Relaxed structures from a DFT study of interstitial C near the interface of Al2O3 on 4H-SiC(0001)

They can include metastable forms and reference structures, such as a clean host or a free molecule. Learned potentials proposed many of the starting structures, and made any amorphous part.

A periodic cell (Al100C151H8O162Si150, charge -2), relaxed in HSE06:
571
Lattice="10.6706 11.0892 0 -11.5242 11.0892 0 0.2194 0.2714 24.2736" pbc="T T T"
C -3.36 11.877 0.13
C 7.738 11.877 0.128
C -0.783 3.072 0.223
C -3.797 3.737 0.221
C -4.626 6.646 0.234
C 0.422 8.199 0.212
C -5.523 9.618 0.19
C 5.575 9.619 0.184
C -1.208 14.164 0.222
C -4.22 14.828 0.215
C -7.252 15.518 0.18
C 3.842 15.518 0.187
C -5.048 17.736 0.225
C -0.001 19.288 0.213
C 0.045 0.081 0.291
C -7.681 7.51 0.281
C 3.417 7.509 0.267
C -2.433 8.902 0.26
C -8.522 10.472 0.275
C 2.573 10.473 0.268
C -0.384 11.17 0.29
C -6.36 12.596 0.321
C 4.735 12.597 0.324
C -2.856 19.993 0.252
C 2.205 2.328 0.371
C 1.28 5.225 0.368
C -1.65 5.968 0.432
C 1.775 13.417 0.374
C 0.853 16.319 0.376
C -2.074 17.058 0.431
Si -2.503 2.511 0.796
Si -6.372 6.181 0.776
Si 4.729 6.183 0.766
Si -4.216 8.39 0.801
Si 6.884 8.392 0.793
Si -5.05 11.344 0.813
Si 6.046 11.345 0.811
Si -2.927 13.601 0.796
Si -5.925 14.349 0.846
Si 0.449 1.83 0.884
Si -3.379 5.438 0.911
Si 1.692 7.006 0.864
Si -7.189 9.201 0.909
Si 3.908 9.202 0.9
Si -10.234 9.889 0.888
Si 0.861 9.89 0.886
Si -2.109 10.671 0.862
Si 8.989 10.671 0.859
Si 0.021 12.919 0.887
Si 5.167 14.348 0.853
Si -3.802 16.528 0.906
Si 1.265 18.096 0.876
Si 2.626 4.045 1.004
Si -1.196 7.689 0.994
Si -8.045 12.152 0.988
Si 3.05 12.152 0.988
Si 2.196 15.133 1.011
Si -1.621 18.779 0.992
Si -0.402 4.729 1.055
Si -0.828 15.819 1.059
C -2.506 2.509 2.726
C -6.372 6.213 2.712
C 4.728 6.214 2.701
C -4.2 8.426 2.718
C 6.9 8.427 2.711
C -5.063 11.374 2.728
C 6.033 11.374 2.727
C -2.93 13.599 2.726
C -5.928 14.347 2.749
C 0.484 1.791 2.777
C 2.61 4.013 2.847
C -3.375 5.458 2.793
C 1.742 6.955 2.769
C -1.225 7.694 2.845
C -7.216 9.193 2.781
C 3.881 9.194 2.773
C -10.19 9.913 2.778
C 0.906 9.914 2.775
C -2.083 10.656 2.757
C 9.015 10.655 2.755
C -8.059 12.135 2.829
C 3.036 12.136 2.83
C 0.056 12.881 2.78
C 5.166 14.346 2.756
C -3.798 16.548 2.789
C 1.316 18.044 2.78
C -1.649 18.784 2.844
C -0.387 4.728 2.884
C 2.182 15.101 2.855
C -0.813 15.818 2.888
Si -1.236 1.29 3.394
Si -2.109 4.221 3.434
Si -5.089 4.983 3.395
Si 3.04 5.748 3.413
Si -2.946 7.191 3.411
Si -5.921 7.934 3.364
Si 5.179 7.937 3.353
Si -8.918 8.677 3.417
Si 2.178 8.679 3.408
Si -0.806 9.429 3.42
Si -3.788 10.149 3.382
Si 7.309 10.15 3.377
Si -6.76 10.898 3.417
Si 4.334 10.9 3.417
Si -9.775 11.635 3.42
Si 1.321 11.635 3.425
Si -1.661 12.38 3.401
Si -4.637 13.105 3.367
Si 6.457 13.105 3.369
Si -7.617 13.866 3.434
Si 3.476 13.865 3.445
Si -2.533 15.311 3.437
Si -5.512 16.073 3.386
Si 2.611 16.833 3.426
Si -3.37 18.281 3.407
Si -1.231 20.518 3.42
Si 0.903 3.498 3.46
Si 0.053 6.466 3.459
Si 0.476 14.586 3.471
Si -0.373 17.554 3.466
C 0.908 3.495 5.332
C -2.095 4.23 5.316
C 3.041 5.729 5.302
C 0.053 6.457 5.33
C -2.944 7.195 5.298
C -5.926 7.932 5.27
C 5.175 7.934 5.259
C 2.183 8.672 5.295
C -0.804 9.425 5.301
C -3.791 10.147 5.277
C 7.307 10.148 5.274
C -6.774 10.892 5.3
C 4.32 10.894 5.3
C -9.768 11.631 5.305
C 1.327 11.631 5.308
C -1.655 12.376 5.296
C 9.44 12.377 5.292
C -4.643 13.105 5.271
C 6.451 13.105 5.274
C -7.624 13.853 5.313
C 3.469 13.851 5.324
C 0.482 14.581 5.341
C -2.518 15.319 5.319
C -5.505 16.071 5.28
C 5.588 16.07 5.289
C 2.612 16.812 5.317
C -0.371 17.547 5.337
C -3.367 18.285 5.294
C 1.758 19.76 5.307
C -1.228 20.514 5.304
Si 0.476 1.77 5.936
Si 2.619 3.999 5.933
Si -0.382 4.728 5.943
Si -3.374 5.471 5.925
Si 4.751 6.216 5.917
Si 1.759 6.953 5.939
Si -1.235 7.698 5.928
Si -4.224 8.427 5.918
Si 6.877 8.426 5.912
Si -7.202 9.164 5.924
Si 3.894 9.164 5.914
Si 0.903 9.904 5.933
Si -2.087 10.652 5.925
Si 9.008 10.65 5.917
Si -5.065 11.38 5.915
Si 6.028 11.379 5.913
Si -8.056 12.124 5.925
Si 3.033 12.124 5.944
Si -2.944 13.595 5.933
Si 8.148 13.596 5.928
Si -5.911 14.345 5.916
Si 5.18 14.344 5.928
Si -3.795 16.561 5.922
Si 4.318 17.302 5.932
Si -1.659 18.785 5.929
Si 0.48 20.992 5.933
Si 0.052 12.857 5.958
Si 2.186 15.08 5.961
Si -0.803 15.816 5.956
Si 1.334 18.036 5.955
C 0.482 1.767 7.816
C 2.62 3.991 7.812
C -0.379 4.724 7.82
C -3.362 5.473 7.802
C 4.755 6.209 7.8
C 1.757 6.939 7.816
C -1.233 7.696 7.799
C -4.227 8.423 7.799
C 6.877 8.422 7.794
C -7.207 9.163 7.814
C 3.891 9.156 7.797
C 0.906 9.891 7.804
C -2.09 10.649 7.802
C 9.008 10.649 7.797
C -5.076 11.373 7.795
C 6.02 11.371 7.791
C -8.057 12.124 7.803
C 3.031 12.12 7.822
C 0.056 12.851 7.831
C -2.948 13.595 7.811
C 8.147 13.594 7.813
C -5.907 14.347 7.798
C 5.186 14.344 7.81
C 2.187 15.068 7.842
C -0.796 15.815 7.829
C -3.782 16.565 7.798
C 4.32 17.297 7.816
C 1.336 18.024 7.836
C -1.655 18.786 7.802
C 0.486 20.983 7.813
Si -0.815 2.993 8.436
Si 1.334 5.214 8.448
Si -1.659 5.979 8.44
Si 3.466 7.432 8.435
Si -2.52 8.923 8.435
Si 5.596 9.645 8.444
Si -8.483 10.404 8.45
Si 2.606 10.391 8.441
Si -3.378 11.869 8.441
Si 7.711 11.865 8.44
Si -6.342 12.619 8.42
Si 4.748 12.612 8.434
Si -9.328 13.356 8.442
Si -7.191 15.572 8.431
Si -2.075 17.062 8.446
Si -5.058 17.786 8.447
Si -2.944 20.011 8.435
Si -0.8 22.211 8.429
Si -4.639 6.696 8.452
Si 0.473 8.171 8.454
Si -5.5 9.65 8.455
Si -0.37 11.126 8.463
Si 1.749 13.344 8.523
Si -1.231 14.076 8.46
Si -4.202 14.856 8.451
Si 6.887 14.853 8.459
Si 3.895 15.565 8.456
Si 0.912 16.293 8.486
Si 3.04 18.526 8.46
Si 0.052 19.254 8.454
C -0.823 2.98 10.316
C 1.335 5.189 10.345
C -1.639 5.991 10.306
C -4.631 6.688 10.329
C 3.455 7.409 10.318
C 0.481 8.142 10.348
C -2.536 8.916 10.305
C 8.576 8.932 10.31
C 5.583 9.624 10.333
C 2.604 10.378 10.32
C -0.376 11.086 10.32
C -3.404 11.863 10.331
C 7.692 11.855 10.329
C -6.342 12.632 10.288
C 4.761 12.617 10.295
C -9.322 13.36 10.349
C -1.26 14.079 10.309
C -7.192 15.562 10.322
C 3.906 15.559 10.342
C -2.058 17.089 10.312
C -5.052 17.779 10.331
C 0.064 19.245 10.344
C -0.793 22.198 10.306
C -5.514 9.64 10.353
C -8.483 10.42 10.351
C 1.755 13.337 10.438
C -4.202 14.885 10.357
C 6.904 14.873 10.369
C 0.919 16.274 10.393
C 3.033 18.523 10.353
Si 0.478 1.753 10.89
Si 2.632 3.994 10.938
Si -0.399 4.725 10.921
Si 4.766 6.205 10.924
Si 3.869 9.128 10.915
Si -2.093 10.635 10.895
Si 9 10.651 10.902
Si -2.956 13.596 10.883
Si 8.129 13.576 10.9
Si -5.891 14.347 10.908
Si 5.198 14.332 10.921
Si -0.831 15.791 10.942
Si 4.341 17.289 10.94
Si 0.485 20.966 10.941
Si -3.309 5.533 11.026
Si 1.755 6.903 10.953
Si -1.246 7.716 10.96
Si -4.227 8.406 10.987
Si 6.875 8.41 10.982
Si -7.219 9.156 10.955
Si 0.901 9.873 10.957
Si 5.972 11.345 10.984
Si -5.115 11.368 10.97
Si 3.065 12.099 10.96
Si -8.026 12.152 10.954
Si 2.219 15.054 11.02
Si -3.725 16.624 11.025
Si 1.332 17.995 10.977
Si -1.661 18.808 10.956
Si -0.03 12.814 11.19
H 0.501 1.705 12.365
H 4.734 6.182 12.414
H 4.33 17.289 12.428
O -0.459 4.718 12.507
O -2.084 10.672 12.529
O 9.102 10.749 12.534
O -3.109 13.56 12.541
O -0.943 15.783 12.526
O 2.79 4.011 12.619
O -3.087 5.728 12.648
O 1.856 6.841 12.616
O -1.373 7.899 12.614
O -4.212 8.269 12.585
O 6.924 8.272 12.579
O 3.753 9.133 12.566
O -7.362 9.262 12.608
O 0.905 9.654 12.604
O 5.778 11.274 12.597
O -5.368 11.391 12.587
O 3.282 12.008 12.57
O -7.885 12.258 12.63
O 8.049 13.495 12.558
O -5.898 14.288 12.578
O 5.246 14.305 12.579
O 1.424 17.99 12.639
O -1.765 19.006 12.607
O 0.465 20.788 12.585
O 2.457 15.165 12.696
O -3.498 16.796 12.659
Al 4.231 10.718 13.409
Al -6.853 10.838 13.47
Al -7.473 14.012 13.541
Al -3.018 7.415 13.556
Al 2.071 8.461 13.643
Al -1.898 12.208 13.627
H 1.355 12.66 13.565
Al -3.388 18.541 13.552
Al -1.607 4.226 13.715
Al -1.044 9.457 13.671
Al 9.163 12.191 13.729
Al -2.188 15.276 13.652
Al 1.606 19.617 13.664
Al -1.352 20.574 13.668
Al -4.582 13.502 13.762
Al 6.632 13.596 13.818
Al 3.808 14.19 13.77
Al 2.556 5.414 13.925
Al 2.151 16.577 13.955
O -0.714 2.68 14.123
O -1.3 13.798 14.207
O -0.752 11.089 14.449
O 10.492 11.17 14.396
O -3.185 3.88 14.59
O -2.452 8.882 14.62
O 2.772 9.959 14.594
O -8.359 10.176 14.602
O -3.557 12.154 14.554
O 7.611 12.178 14.646
O -6.363 13.078 14.63
O -3.807 14.935 14.587
O -2.797 20.014 14.604
O 3.947 4.405 14.717
O 2.854 7.051 14.73
C 1.528 12.647 14.659
O 2.439 18.267 14.739
O 0.463 8.855 14.809
Al 0.968 10.789 14.849
O 5.165 13.458 14.795
O 3.618 15.74 14.787
O 0.068 19.955 14.78
Al -10.007 11.045 14.884
O -9.482 12.758 14.918
O 2.909 13.005 14.859
O 1.294 4.55 14.985
O 0.845 15.726 14.98
O -1.767 16.407 15.047
Al 0.737 2.805 15.08
O -1.253 5.371 15.064
O 5.078 10.674 15.14
Al 0.195 13.968 15.072
O -5.949 10.525 15.156
O -3.916 17.964 15.236
O -3.505 6.827 15.254
Al -4.374 11.224 15.749
Al -3.566 16.288 15.723
Al -3.122 5.185 15.777
Al 6.65 11.312 15.794
Al 0.196 5.519 16.013
Al -0.295 16.644 15.986
Al -7.273 9.656 16.076
Al 3.806 9.705 16.086
Al 4.234 12.572 16.061
Al -2.971 8.387 16.23
Al -6.759 12.475 16.227
Al -3.385 19.536 16.205
Al -7.078 15.505 16.405
Al 2.857 7.212 16.481
Al 4.092 15.576 16.468
Al 2.403 18.301 16.494
O -0.143 2.419 16.645
O -10.52 10.71 16.642
O 0.532 18.048 16.625
Al -0.06 19.767 16.604
O 1 6.927 16.655
Al 0.365 8.638 16.661
O 0.514 10.614 16.68
O -0.62 13.546 16.685
O -6.566 8.057 16.839
O 4.545 8.065 16.793
O -5.301 15.511 16.771
O 5.897 15.556 16.809
O -8.786 8.933 16.868
O 2.323 8.915 16.916
O -3.727 10.045 16.892
O 7.329 10.063 16.864
O -5.101 12.505 16.885
O -7.622 11.16 17.047
O 3.429 11.209 17.04
O 5.913 12.462 16.974
O -7.453 13.881 17.127
O -1.419 8.425 17.185
O 3.738 13.973 17.206
O -1.831 19.611 17.154
O -2.135 5.117 17.33
O 3.277 5.571 17.269
O -2.639 16.215 17.318
O 2.837 16.699 17.304
Al -0.224 12.046 17.499
Al 0.232 0.98 17.578
O -0.087 15.858 17.65
O 0.389 4.713 17.656
O -3.812 7.469 17.731
Al 6.379 14.031 17.7
Al -4.685 14.075 17.687
O -4.239 18.589 17.713
Al -1.054 3.602 17.764
Al -1.499 14.719 17.788
Al -9.177 10.474 17.872
Al 1.917 10.504 17.856
O -3.017 13.783 18.121
O 8.091 13.76 18.101
Al -5.47 7.817 18.215
Al 5.621 7.825 18.188
O 1.382 12.25 18.346
Al 1.915 5.191 18.425
Al -2.435 6.522 18.363
O -9.68 12.223 18.398
Al 1.461 16.28 18.42
Al -2.892 17.622 18.359
O -1.465 11.3 18.543
Al 2.872 13.217 18.525
O 9.656 11.256 18.552
Al -8.226 13.217 18.564
O 0.148 20.193 18.639
O 0.557 9.043 18.658
Al -3.955 10.357 18.677
Al 7.094 10.361 18.655
O -5.535 9.516 18.903
O 5.522 9.519 18.885
Al -1.203 9.061 19.007
Al -1.64 20.217 18.97
O -0.461 2.635 19.238
O 2.405 3.571 19.212
O 1.952 14.663 19.191
O -0.941 13.807 19.304
O -8.402 10.022 19.369
O 2.646 10.06 19.387
Al -2.377 12.614 19.41
Al 8.71 12.581 19.401
O -5.374 14.578 19.365
O 5.735 14.57 19.385
O -1.721 18.382 19.428
O -5.736 6.485 19.524
O 5.36 6.489 19.509
O -1.281 7.257 19.463
O -6.918 12.294 19.488
O 4.151 12.299 19.516
O -2.902 9.338 19.624
O 8.171 9.358 19.602
O -4.16 11.938 19.566
O 6.943 11.93 19.57
O 1.708 6.444 19.703
Al -6.785 10.487 19.682
Al 4.279 10.496 19.676
O 1.263 17.545 19.698
O -2.963 5.538 19.762
Al 1.782 8.44 19.837
O -3.394 16.64 19.762
Al 1.346 19.527 19.842
Al -4.617 5.137 19.939
Al -5.05 16.234 19.938
Al 1.028 2.845 20.103
Al 0.59 13.941 20.096
Al -5.59 13.155 20.446
Al 5.481 13.157 20.46
O -7.721 8.144 20.615
O 3.398 8.165 20.58
Al -1.683 6.295 20.941
Al -2.099 17.407 20.919
Al 4.422 6.912 21.049
O -0.888 9.711 20.982
O 1.078 12.471 21.049
O -1.327 20.816 20.963
Al -6.675 6.902 21.06
O -10.01 12.471 21.059
O 0.683 4.18 21.195
O -1.918 12.26 21.217
O 9.184 12.276 21.211
O 0.281 15.274 21.21
Al 1.497 5.818 21.434
Al -2.584 9.203 21.423
Al 8.507 9.21 21.397
O -6.591 10.336 21.449
O 4.508 10.339 21.444
Al 1.077 16.912 21.433
O 1.372 9.053 21.537
Al -0.381 11.375 21.5
Al 10.716 11.376 21.501
O 0.935 20.182 21.532
O 3.426 5.491 21.613
O -7.102 13.655 21.616
O 3.99 13.663 21.632
O 2.995 16.577 21.619
O -2.828 7.413 21.724
O -0.511 17.943 21.739
O -3.252 18.512 21.709
O -4.647 5.162 21.784
O -0.09 6.834 21.757
O -4.32 13.446 21.798
O 6.766 13.439 21.807
O -5.072 16.252 21.779
O -5.38 7.884 21.869
O 5.723 7.887 21.859
O -1.857 4.695 22.021
Al -8.075 9.337 22.046
Al 3.027 9.342 22.038
O -3.838 10.368 21.981
O 7.263 10.371 21.979
O -2.275 15.8 22.015
Al -8.534 12.54 22.132
Al 2.553 12.546 22.123
Al -3.274 12.043 22.387
Al 7.822 12.044 22.383
Al -3.451 3.965 22.526
Al -0.017 8.527 22.535
Al -5.354 9.602 22.499
Al 5.746 9.605 22.49
Al -3.863 15.063 22.52
Al -0.444 19.626 22.534
Al -4.222 6.792 22.578
Al -7.584 15.163 22.62
Al 3.503 15.163 22.629
Al -4.642 17.887 22.569
Al -0.26 4.214 22.735
Al -0.68 15.31 22.734
O -8.344 10.969 23.049
O 2.747 10.971 23.041
O -7.575 8.066 23.146
O 3.528 8.064 23.131
O -1.747 9.144 23.138
O -2.17 20.236 23.129
O 2.611 2.818 23.193
O 1.229 5.254 23.229
O -11.146 11.427 23.152
O -0.048 11.43 23.152
O 2.172 13.909 23.196
O 0.796 16.366 23.237
H -6.166 12.862 23.501
H 4.928 12.867 23.504
H -1.379 6.286 23.619
H -1.8 17.375 23.617
